| Compound | Space group | System | Theory | Remark | Result | expt. |
|---|---|---|---|---|---|---|
| ZrCuSn | P63mc | - | r2SCAN meta-GGA | - | lattice constant a 4.449 Å; lattice constant c 6.571 Å; density 8.064 g/cm³; mean distance to the nearest neighbour 2.689 Å; shortest distance between two atoms 2.609 Å | - |
| BeCN2 | I-42d, No. 122 | - | HSE06 hybrid DFT | - | lattice constant a 7.765 Å; lattice constant c 5.021 Å | - |
| calcium hydride iodide | - | ultrathin sheet | HSE06 hybrid DFT | - | lattice constant a 4.013 Å; height between the outermost atoms 5.640 Å | - |
| In5Ga2P2As5 | Cm, No. 8 | Cd incorporated on the In sublattice (site 1 of 5), substituted fraction x = 1/20 | r2SCAN meta-GGA | - | lattice constant a 7.242 Å; lattice constant b 4.184 Å; lattice constant c 24.18 Å; mean distance from the doped site to its 4 nearest neighbours 2.571 Å; change in volume per atom -0.098 % | - |
| TaTi2Si3 | P2/m | - | r2SCAN meta-GGA | - | lattice constant a 2.852 Å; lattice constant b 3.761 Å; lattice constant c 8.394 Å; density 6.708 g/cm³; mean distance to the nearest neighbour 2.580 Å; β of the conventional cell 97.07 ° | - |
| In2GaP3 | Cm, No. 8 | - | r2SCAN meta-GGA | - | lattice constant a 15.06 Å; lattice constant b 4.056 Å; lattice constant c 9.738 Å | - |
| A15 V3Pt | Pm-3n | W substituting for V, 1 in 24 | r2SCAN meta-GGA | - | lattice constant a 4.794 Å; mean distance from the doped site to its 14 nearest neighbours 2.804 Å; change in volume per atom 0.660 % | - |
| SrPdAgGe2 | I-4m2, No. 119 | In incorporated on the Pd sublattice, substituted fraction x = 1/5 | r2SCAN meta-GGA | - | lattice constant a 4.455 Å; lattice constant c 10.59 Å; mean distance from the doped site to its 4 nearest neighbours 2.783 Å; change in volume per atom 2.170 % | - |
| Hf3CSb | Cmcm | Cl substituting for C, 1 in 6 | r2SCAN meta-GGA | - | lattice constant a 3.564 Å; lattice constant b 11.52 Å; lattice constant c 8.944 Å; mean distance from the doped site to its 6 nearest neighbours 2.523 Å; change in volume per atom 2.156 % | - |
| SrRuRhP2 | I-4m2, No. 119 | K incorporated on the Sr sublattice, substituted fraction x = 1/5 | r2SCAN meta-GGA | - | lattice constant a 3.960 Å; lattice constant c 11.97 Å; mean distance from the doped site to its 16 nearest neighbours 3.461 Å; change in volume per atom 1.152 % | - |
| Ga5AlP5As | P3m1, No. 156 | - | r2SCAN meta-GGA | - | lattice constant a 3.870 Å; lattice constant c 19.15 Å | - |
| Ag4TeSe5 | I4/m, No. 87 | - | r2SCAN meta-GGA | - | lattice constant a 8.860 Å; lattice constant c 5.566 Å | - |
| A15 wolfram | - | - | r2SCAN meta-GGA | - | lattice constant a 5.054 Å | a = 5.03 Å (beta-W type (A15)) |
| ScWF6 | Fm-3m, No. 225 | - | r2SCAN meta-GGA | doubtful: a missing or small moment may come from starting with too little spin, or none | lattice constant a 8.120 Å | - |
| strontium tungsten oxide | C2/c, No. 15 | K incorporated on the Sr sublattice, substituted fraction x = 1/4 | r2SCAN meta-GGA | - | lattice constant a 7.728 Å; lattice constant b 11.96 Å; lattice constant c 5.449 Å; mean distance from the doped site to its 8 nearest neighbours 2.702 Å; change in volume per atom 1.955 % | - |
| cubic antiperovskite Ca3GeO | Pm-3m, No. 221 | W incorporated on the Ca sublattice, substituted fraction x = 1/24 | r2SCAN meta-GGA | - | lattice constant a 4.677 Å; mean distance from the doped site to its 2 nearest neighbours 2.214 Å; change in volume per atom -1.782 % | - |
| CdSn3O4 | P21/m, No. 11 | N incorporated on the O sublattice (site 1 of 4), substituted fraction x = 1/16 | r2SCAN+D3(BJ) | - | lattice constant a 7.306 Å; lattice constant b 4.062 Å; lattice constant c 9.378 Å; mean distance from the doped site to its 4 nearest neighbours 2.154 Å; change in volume per atom 0.158 % | - |
| Ba2Pd3Ga4Sn | C222 | Zn substituting for Ga (site 1 of 3), 1 in 12 | r2SCAN meta-GGA | - | lattice constant a 6.358 Å; lattice constant b 6.419 Å; lattice constant c 10.89 Å; mean distance from the doped site to its 4 nearest neighbours 2.619 Å; change in volume per atom -0.113 % | - |
| Cs3RbCd2Pb2 | Pm, No. 6 | - | r2SCAN meta-GGA | - | lattice constant a 7.332 Å; lattice constant b 7.022 Å; lattice constant c 7.618 Å | - |
| GaAl3B2As6 | P3m1, No. 156 | C incorporated on the As sublattice (site 6 of 6), substituted fraction x = 1/18 | r2SCAN meta-GGA | - | lattice constant a 3.766 Å; lattice constant c 18.68 Å; mean distance from the doped site to its nearest neighbour 1.582 Å; change in volume per atom -3.340 % | - |
| Sr3Ca3As4P2 | P-62m, No. 189 | - | HSE06 hybrid DFT | - | lattice constant a 7.994 Å; lattice constant c 6.040 Å | - |
| GdO2 | C2/m, No. 12 | - | DFT (PBEsol) | - | lattice constant a 6.545 Å; lattice constant b 3.877 Å; lattice constant c 6.277 Å | - |
| WCo2Ni | I4/mmm, No. 139 | - | r2SCAN meta-GGA | - | lattice constant a 3.613 Å; lattice constant c 6.992 Å; density 13.11 g/cm³; mean distance to the nearest neighbour 2.514 Å; shortest distance between two atoms 2.514 Å | - |
| La4Br5Cl | C2/m, No. 12 | - | r2SCAN meta-GGA | - | lattice constant a 18.70 Å; lattice constant b 4.072 Å; lattice constant c 8.667 Å | - |